According to r2SCAN+rVV10, a short-circuited Ru(0001)/Hf₀.₅Zr₀.₅O₂(111)/Ru(0001) capacitor with a polar Pca2_1 film (6 cation planes thick, ordered alloy, hcp Ru strained to fit the film, abrupt single-domain model, polarization counted from cubic fluorite, with W in place of all the outermost cations and 1 O added for each outermost cation at its top interface, polarized toward the top interface) (remark: not checked against measurements; the film became distorted at an interface) has an out-of-plane polarisation at the film centre normalised to the bulk value of 82 %.